First-principles data

[r²SCAN+rVV10 shifted to the HSE06 gap] Bi2MgTe4 (R-3m): static index of refraction (electronic only) = 3.93, electronic contribution to the dielectric constant = 15.5, index of refraction at 589 nm = 5.57, birefringence in the long-wavelength limit = 0.088, birefringence (λ = 589 nm) = 0.545, optical absorption edge at 1 μm⁻¹ (direct transitions only) = 1.64 eV